{"compound": "rhombohedral AlLaO₃", "system": "interstitial Ge diffusion, path: the lowest for long-range travel along one line, charge +4", "method": "r2SCAN", "remark": "rough, as the host's stress is far from linear; a rival form or path lies close; not checked against measurements", "migration volume (positive if pressure raises the barrier) [Å³]": 5.2, "slope of the migration barrier with tensile biaxial strain in the (001) plane [meV/%]": -97, "slope of the migration barrier with tensile strain under uniaxial stress along [100] (minimum over orientations) [meV/%]": -157, "slope of the migration barrier with tensile strain under uniaxial stress along [100] (maximum over orientations) [meV/%]": 154}
{"compound": "MoSi2", "space_group": "I4/mmm", "system": "Ir migration by the vacancy mechanism, on Mo's site, paired with a vacancy of Mo", "method": "r2SCAN", "Bader charge of Ir (at the transition state) [e]": -1.49, "magnetic moment of Ir (at the transition state) [μB]": 0, "relaxation volume (at the transition state) [Å³]": 7.6, "shortest Ir-Si distance (at the transition state) [Å]": 2.50, "shortest Ir-Mo distance (at the transition state) [Å]": 3.02}
{"compound": "six-coordinated surface site of ScF₃(100)", "system": "reaction Sc(py)* + pyridine(g) → Sc(py)2* (py = pyridine) at a top Sc atom (originally bonded to 6 F), 1.62 nm² cell", "method": "r2SCAN+rVV10", "remark": "not checked against measurements; a state may be metastable", "reaction energy of the ligand's uptake [eV]": -1.29}
{"compound": "amorphous Ga-Zn mixed oxide with a molar Ga-to-Zn ratio of 5:1", "system": "Ga atom (bonded to 4 O; 3.88 Å from the defect) at an O vacancy with one H 4.0 Å away (charge +1; as H on metal; the missing O was bonded to 3 Ga; the metals nearest to the vacant site are Ga at 1.7 Å, Ga at 2.1 Å, Ga at 2.4 Å, Ga at 3.0 Å and Ga at 3.4 Å)", "method": "r2SCAN", "remark": "such values missed their lab check; a learned potential made the glass; includes a lasting rearrangement of the glass", "quadrupole coupling C_Q of ⁷¹Ga [MHz]": -6.2, "field-gradient asymmetry η": 0.79}
{"compound": "ZrSi₂", "space_group": "Cmcm", "system": "vacancy-mediated Cu diffusion, on Zr's site, paired with a vacancy of Zr, axes c < a < b", "method": "PBEsol on r2SCAN geometries", "remark": "the same calculation in r2SCAN missed its lab check", "activation energy of diffusion at a fixed vacancy concentration [eV]": 3.40}
{"compound": "La₂Si₂O₇ (amorphous)", "system": "reaction Si-O + H2S → Si-SH + H-O of one molecule with one Si-O bond, at one 1.66 Å bond picked as typical, with the attacked Si bonded to 4 O, and the leaving O to 2 Si at an angle of 118° to the bond", "method": "transition-state theory on r2SCAN+rVV10", "remark": "not checked against measurements; a learned potential made the glass; other bonds change too; may be several orders of magnitude too high; the search is unsure in glasses with a metal; the highest of 2 saddles; includes the molecule's move from another atom, where it may react more easily; rough, as the saddle's unstable mode wasn't resolved; a higher saddle may lie on the way; no tunnelling or back reaction", "log10 of the rate constant in s⁻¹ (once the molecule is beside the bond, 25 °C)": -4.8}
{"compound": "Ti at the Σ13 (510)[001] symmetric tilt grain boundary in fcc Al", "system": "one solute atom per 1.22 nm²", "method": "PBEsol", "remark": "the same calculation in r2SCAN missed its lab check; may depend on the cell's size", "segregation energy from a substitutional site in bulk Al (negative if bound) (most stable site) [eV]": -0.13}
{"compound": "the gas-phase reaction Mn(OAc)2 → Mn(OAc) + OAc", "method": "a collision-limit estimate on ωB97M-V//PBE0-D3(BJ)", "remark": "not checked against measurements", "log10 of an upper bound on the high-pressure rate constant in s⁻¹ (200 °C)": -34.4, "log10 of an upper bound on the high-pressure rate constant in s⁻¹ (300 °C)": -25.1, "log10 of an upper bound on the high-pressure rate constant in s⁻¹ (400 °C)": -18.5}
{"compound": "amorphous Ga-Zn mixed oxide with a molar Ga-to-Zn ratio of 1:1", "system": "O atom (neighbours Ga at 1.85 Å (which has 4 O), Ga at 1.94 Å (5 O), Ga at 2.01 Å (5 O)), defect-free, quenched sample 2, 1 eV broadening, energy scale calibrated to ZnO's measured peak", "method": "LAK with a full core hole on r2SCAN geometries", "remark": "such values missed their lab check; a learned potential made the glass", "onset of the O K-edge absorption (where the cross-section reaches 0.25 Mb) [eV]": 532.42, "centroid of the O K-edge absorption (over 528 to 548 eV) [eV]": 538.82, "peak energy of the O K-edge absorption (1st of 4 peaks) [eV]": 534.0, "peak energy of the O K-edge absorption (2nd of 4 peaks) [eV]": 536.9, "peak energy of the O K-edge absorption (3rd of 4 peaks) [eV]": 540.1, "peak energy of the O K-edge absorption (4th of 4 peaks) [eV]": 541.5}
{"compound": "gas-phase reaction Ru(CH₂CHCH₂)₂(COD) + BH₃ → RuH(CH₂CHCH₂)(COD) + BH₂CH₂CHCH₂", "system": "cod: 1,5-cyclooctadiene", "method": "r2SCAN-D4//ωB97X-D3(BJ)", "remark": "not checked against measurements", "reaction enthalpy at 298 K [kJ/mol]": 38.6}
{"compound": "amorphous In-Ga oxide (In:Ga = 1:2)", "system": "O atom (neighbours Ga at 1.78 Å (which has 4 O), In at 1.97 Å (4 O); 2.92 Å from the defect) at an O vacancy (charge 0; the missing O was bonded to 2 In and 1 Ga; nearest metals In at 1.8 Å, Ga at 1.8 Å, In at 2.5 Å, Ga at 3.6 Å and Ga at 3.6 Å)", "method": "LAK ΔSCF on r2SCAN geometries", "remark": "not checked against measurements; a learned potential made the glass", "core-level O 1s binding-energy shift (relative to its element's mean in the defect-free film) [eV]": -0.52}
{"compound": "vacancy-compensated Ba-doped Pca2₁ ZrO₂, Ba on 6.25% of cation sites and vacancies on 3.12% of O sites", "system": "(001) film at +2% biaxial strain, one quasi-random Zr30Ba2O62 cell, uniform polarization reversal with oxygen crossing the cation planes, through Pbcm", "method": "r2SCAN+rVV10", "volume per cation site (at the transition state) [Å³]": 34.70, "computed band gap (at the transition state) [eV]": 3.67}
{"compound": "gaseous SeMe(tBu)", "system": "name: (tert-butyl)(methyl)selenium", "method": "B2GP-PLYP-D3(BJ)//ωB97X-D3(BJ)", "remark": "not checked against measurements; the ion is at best metastable", "adiabatic electron affinity (the anion is in loosely held pieces) [eV]": -0.53, "anion vertical detachment energy (the anion is in loosely held pieces) [eV]": 1.91}
{"compound": "SiO₂(101) (α-cristobalite, 4.9 single silanols/nm²)", "system": "band of the Si-O stretch of OH bonded to Si (mixed with the bend of OH bonded to Si; motion of the slab's own bonds; 5 modes per cell) at the reacting site before the step O-H* + RuCp2 → O-Ru(C5H5)* + CpH, 1.6 nm² cell", "method": "PBEsol", "remark": "such values missed their lab check in r2SCAN+rVV10", "harmonic wavenumber (intensity-weighted mean) [cm-1]": 905}
{"compound": "monoclinic HfO₂(1̄11) after fluorination to a coverage of 18.3 F/nm²", "system": "recoil ejection of HfF from the surface, kick along the outward normal to the group HfF as a whole with ligands that it shared with its neighbours, which has 3 Hf-O, 3 Hf-F and 1 F-Hf bonds to the surface and whose Hf lies 2.23 Å below the highest atom, 1.31 nm² cell at 0 K", "method": "r2SCAN molecular dynamics", "remark": "not checked against measurements; may be off, as the trajectory didn't conserve energy well; the threshold for a recoil of one of its atoms alone could be quite different", "threshold recoil energy (at which the Hf leaves as HfF2O) [eV]": 21.7}
{"compound": "V_N defect in the interface region of SiO₂ on GaN(11̄00)", "system": "1.8 Å into the GaN from interface 2, at a site bonded to 4 Ga, Fermi level at the VBM of GaN, against N2 molecules", "method": "r2SCAN", "remark": "one site in one model; the defect moves or rebonds away from this site; a charge may be bound only by the small cell; not checked against measurements", "formation energy (charge +3) [eV]": -1.08}
{"compound": "diamond cubic Si", "system": "Au-Fe pair (Au_Si–Feᵢ), charge -1, spin 2, about Cs symmetry, nucleus: Si with 3 Si at 2.33 to 2.34 Å, 1 Au at 2.41 Å and 1 Fe at 2.88 Å, 2.88 Å from the atom with the most spin", "method": "r2SCAN on HSE06 geometries", "remark": "the ground state is unsure; the isotropic part lacks core polarization", "isotropic ²⁹Si hyperfine coupling a [MHz]": -14.0, "axial ²⁹Si hyperfine coupling b (A∥ = a + 2b) [MHz]": -1.26}
{"compound": "RuO4 adsorbed on Ru/Si-terminated CsCl-type RuSi(110) precovered with 12.3 O per nm²", "system": "0.97 nm² cell", "method": "rev-vdW-DF2", "remark": "the surface itself rearranges; the layer rearranges into a higher form than its reference, and a lower one may exist; an adsorbed state may be short-lived; the layer has a lower arrangement that the search missed; the search may have missed a lower arrangement of the layer; may include a further rebuilding of the surface", "net Bader charge on the adsorbate [e]": -3.85, "work function change on adsorption [eV]": 0.17, "highest harmonic wavenumber of the adsorbate [cm-1]": 712}
{"compound": "(0001) GaN capped with Al₂SiO₅", "system": "Al atom (bonded to 4 O at 1.73 to 1.84 Å and 1 F at 2.10 Å; bonded to the added F; 2.8 Å into the amorphous Al2SiO5 from the interface at the Ga face (0001) of GaN) at a Ga dangling bond (backed by three N) with added F (charge 0; 0.2 Å into the GaN from the interface at the Ga face (0001) of GaN) in a stack", "method": "HSE06 ΔSCF", "remark": "atoms' shifts narrowly missed their lab check; one small model of the interface; the frozen core made Al's shifts 12% off in test molecules", "core-level Al 2p binding-energy shift (relative to the mean line inside the amorphous Al2SiO5 without the defect) [eV]": -1.10}
{"compound": "OSG (SiCOH) with one methyl group per three Si atoms (modeled as Si₃₀C₁₀O₅₅H₃₀)", "system": "reaction Si-O + H2S → Si-SH + H-O of one molecule with one Si-O bond, at one 1.6 Å bond picked as typical, with the attacked Si bonded to 4 O, and the leaving O to 2 Si at an angle of 145° to the bond", "method": "PBE0-D3(BJ) on r2SCAN+rVV10 geometries", "remark": "the same calculation in r2SCAN+rVV10 missed its lab check on reaction energies; the glass is a bond-switching model", "reaction energy (from the free gas and the empty glass, negative if favourable) [eV]": 1.18}
{"compound": "amorphous In-Ga-Zn oxide (In:Ga:Zn = 3:2:1)", "system": "Ga atom (bonded to 4 O; 2.88 Å from the defect) at interstitial H (charge -1; as a hydroxyl; nearest metals Ga at 2.3 Å, In at 2.3 Å, In at 2.6 Å, In at 2.9 Å and Ga at 2.9 Å)", "method": "LAK on r2SCAN geometries", "remark": "such values missed their lab check; a learned potential made the glass; it may ionize in a larger cell; metals trap two of the electrons, and in HSE06 such forms are almost never as stable as charge +1", "quadrupole coupling C_Q of ⁷¹Ga [MHz]": 15.4}
{"compound": "zinc-blende ZnS", "system": "S-site P (PS)", "method": "r2SCAN", "distance from the P atom to its nearest neighbour, Zn (charge 0) [Å]": 2.29, "displacement of the P atom from the lattice site (charge 0) [Å]": 0.04}
{"compound": "reaction SiH₃N(CH₃)₂* → SiH₂N(CH₃)₂* + H* on Si-terminated TaSi₂(101̄2) precovered with 7.9 CH₃ per nm²", "system": "1.53 nm² cell", "method": "harmonic transition-state theory on rev-vdW-DF2", "remark": "this method missed its lab check on clean surfaces' barriers; the layer has a lower arrangement that the search missed; the surface itself rearranges; may be too fast, as any rise to the separated fragments isn't counted", "log10 of the reaction probability per collision from the gas (300 °C, if the layer doesn't block it)": -10.3}
{"compound": "CdTe (F-43m) with N on 6.25% of the Te sites (9.0×10²⁰ cm⁻³)", "system": "periodic array of neutral dopants, at the undoped r2SCAN+rVV10 lattice, no spin-orbit coupling", "method": "LAK on r2SCAN geometries", "remark": "the same calculation in HSE06 missed its lab check", "computed change in the band gap (undoped host with as many holes in jellium) [eV]": 0.014, "rise of the absorption edge (undoped host with as many holes in jellium) [eV]": 0.385, "optical effective mass (undoped host with as many holes in jellium) [m_e]": 0.649, "unscreened plasma energy (undoped host with as many holes in jellium) [eV]": 1.39}
{"compound": "MgO", "space_group": "Fm3̄m", "system": "B-B pair (BMg–BMg), charge -1, C2v symmetry, local vibrational mode: the 3rd highest of 5, shared by the defect's B and B", "method": "HSE06 at r2SCAN's lattice", "remark": "its lab check passed, but had no case like this", "harmonic wavenumber [cm-1]": 954}
{"compound": "RhCl(PF₃)₂_ads on rhodium (100)", "method": "r2SCAN+rVV10//rev-vdW-DF2", "remark": "the same calculation in rev-vdW-DF2 missed its lab check; a bond is so stretched that an adsorbate may be little more than its pieces; some starts fell apart, so it may be short-lived", "adsorption energy (negative if bound) [eV]": -4.56, "formation energy (against Rh(s), HCl(g), HF(g), PH3(g) and H2(g)) [eV]": -7.71}
{"compound": "bilayer of boron phosphide on WSSe (S-W-Se from the bottom) in AbA Cb stacking", "system": "sites lettered from the bottom, anions in capitals, strained to a common lattice", "method": "optB86b-vdW", "remark": "not checked against measurements; sensitive to the choice of valence shells", "energy relative to AbA Ba stacking [meV per unit cell]": -23.63, "interlayer spacing between the facing atomic planes [Å]": 3.389}
{"compound": "V_O near the SiO₂/Si(111) interface", "system": "2.2 Å into the amorphous SiO2 from interface 2, at a site bonded to 2 Si, Fermi level at the VBM of Si, against O2 molecules", "method": "HSE06", "remark": "one site in one model; the carrier is trapped on other atoms nearby; its rebonding leaves an atom further out short of a bond; not checked against measurements", "formation energy (charge +1) [eV]": 6.01}
{"compound": "F-43m GaP host with silicon incorporated at 3.12% of the phosphorus lattice positions (7.7×10²⁰ cm⁻³)", "system": "periodic array of neutral dopants, at the undoped r2SCAN lattice, no spin-orbit coupling", "method": "TASK on r2SCAN geometries", "remark": "not checked against measurements", "band velocity relative to the undoped band's (corrected for the array's band folding, at the Fermi surface)": 0.99, "spectral weight kept by the unfolded band (at the Fermi surface) [%]": 80, "share of the band on Si (at the Fermi surface) [%]": 7.2, "share of the band on the replaced atom before doping (at the Fermi surface) [%]": 2.3}
{"compound": "substitutional Ru on Si sites at the (114)[11̄0] symmetric tilt grain boundary of C11b-WSi₂", "system": "substituting on the most open Si site, one solute atom per 0.82 nm²", "method": "r2SCAN", "remark": "not checked against measurements; the solute relaxes over 1 Å off that site", "segregation energy from a substitutional site in bulk WSi2 (negative if bound) [eV]": -2.59}
{"compound": "zinc-blende GaAs", "space_group": "F4̄3m", "system": "Ga-Ga pair (GaAs–GaAs), charge 0, spin 1, about Cs symmetry, nucleus: As with 4 Ga at 2.45 to 2.47 Å, 3.98 Å from the atom with the most spin", "method": "r2SCAN on HSE06 geometries", "remark": "the ground state is unsure; the isotropic part lacks core polarization; in a test radical the isotropic part was over 25% off the all-electron value", "isotropic ⁷⁵As hyperfine coupling a [MHz]": 16.9, "axial ⁷⁵As hyperfine coupling b (A∥ = a + 2b) [MHz]": 9.82}
{"compound": "Al₂Au", "space_group": "Fm3̄m", "system": "free-standing [110] nanowire (d = 0.77 nm), 11 atoms per repeat, as Al7Au4, 300 K, current along the wire", "method": "r2SCAN", "remark": "not checked against measurements", "ballistic conductance (Fermi level shifted by -0.2 eV) [G₀]": 4.11, "ballistic conductance (Fermi level shifted by -0.1 eV) [G₀]": 4.35, "ballistic conductance (Fermi level shifted by +0.1 eV) [G₀]": 4.80, "ballistic conductance (Fermi level shifted by +0.2 eV) [G₀]": 5.53}